First-principles data

Task: estimate the r2SCAN result for SiGe (F-43m) with V on 1.56% of the Si sites (3.7×10²⁰ cm⁻³) (ordered alloy, periodic array of neutral dopants, at the undoped r2SCAN lattice, no spin-orbit coupling) (remark: the same calculation in HSE06 missed its lab check).
Answer: optical mass m_opt of the pristine host in the rigid-band approximation (RBA) at equivalent hole doping 0.298 m0 and bare plasma energy for the same number of holes in the rigid bands of the undoped host 1.30 eV

Task: estimate the r²SCAN-D4/SMD//B3LYP-D4 result for the wet chemical oxidation of the Si-Si bond in silicon (cluster model SiH(SiH₃)(OH)-SiH₃) by aqueous ClO⁻ (oxidation by a one-step mechanism, 1 mol dm⁻³ etchant, 3 explicit water molecules added) (remark: this method missed its lab check; the change with temperature is unreliable; only the oxidant's O transfer was searched, and its Cl transfer may be much faster).
Answer: base-10 logarithm of the per-bond Eyring rate in s⁻¹ at 80 °C and an etchant concentration of 1 mol L⁻¹ 6.0

Q: What does PBE0-D3(BJ)/SMD//B3LYP-D4 give for Si-H bond scission in Si(OSiH₃)(SiH₃)₂-H by HF₂⁻ with NH₄⁺ in aqueous solution (model of silicon's native oxide) (3 more waters included explicitly, 1 mol dm⁻³ etchant with its components already associated, proceeds associatively) (remark: this method missed its lab check; the change with temperature is unreliable)?
A: The decadic logarithm of the Eyring–Polanyi rate per bond in s⁻¹ at 80 °C with the pre-formed etchant complex at 1 mol dm⁻³ is 2.2.

Q: What does r²SCAN+rVV10 give for an isolated ZnO(101̄0) slab of 6 cation planes built from the P6_3mc wurtzite phase (2×1 in-plane supercell, bare slab, 1 In replacing Zn plus 1 N replacing O in a 34 Å² cell, dopants in the film's middle layers) (remark: not checked against measurements)?
A: The solution energy (taking up bixbyite In2O3 and NH3 and giving off wurtzite ZnO and H2O) is 2.205 eV per In and the absolute change in vacuum-level offset upon doping is 0.01 eV.

Task: estimate the PBEsol on HSE06 geometries result for the titanium-chlorine pair (Ti_Si–Cl_C) in 4H-SiC [P6₃mc, No. 186] (4H polytype, charge -1, spin 1, on the quasi-cubic site of C and the quasi-cubic site of Si, about Cs symmetry, nucleus: Si with 4 C at 1.81 to 1.91 Å, 3.17 Å from the atom with the most spin, mean of 4 alike) (remark: the isotropic part lacks core polarization).
Answer: ²⁹Si a_iso -10.9 MHz and anisotropic HF interaction constant b for ²⁹Si (defined by A∥ = a + 2b) -0.51 MHz

Task: estimate the HSE06 on r²SCAN geometries result for an O atom (bonded to 2 Ga and 1 Zn; 2.41 Å from the defect) at interstitial H (charge -1; as H on metal; nearest metals Zn at 1.7 Å, Ga at 1.8 Å, Zn at 2.6 Å, Ga at 2.7 Å and Zn at 2.7 Å) in amorphous Ga-Zn oxide (Ga:Zn = 1:1) (remark: such values missed their lab check; a learned potential made the glass; usually not the lowest form at this charge).
Answer: electric quadrupole coupling constant C_Q of the O-17 nucleus 5.42 MHz

Q: What does HSE06-D3(BJ)//r²SCAN+rVV10 with a CCSD(T) cluster correction give for the etch step (*Si)Si(OH)3 + H2O(g) + H2O(g) → *SiH + H2O(g) + Si(OH)4(g) (H2O breaking the last Si-Si back bond, with a second H2O as the proton's relay; once the site has reacted with 2 H2O) on Si(110) with a monolayer of H (one on each outermost Si atom) (A_cell = 1.25 nm²) (remark: not checked against measurements; may include the relief of strain in an etched pit)?
A: The net energy change from isolated reactants to isolated products is -2.45 eV, the energy of reaction from infinitely separated reactants to surface-bound products prior to desorption is -3.15 eV and the energy to remove the two co-adsorbed product molecules to the gas phase is 0.70 eV.

Q: What does r²SCAN+rVV10 give for the band of the O-H stretch of weakly hydrogen-bonded OH bonded to Si (the lower in wavenumber of 2 such; one mode per cell) at the reacting site before the step O-HfI3* + H2O → O-HfI2(OH)* + HI (earlier: HfI4 binds at O-H and loses I as HI) on (101)-oriented alpha-cristobalite SiO₂ with 4.9 Q3 Si-OH surface sites per nm² (1.6 nm² per periodic cell) (remark: such values missed their lab check in r2SCAN+rVV10; rough for a hydrogen-bonded group)?
A: The anharmonicity-corrected wavenumber (Morse model) is 3510 cm^-1.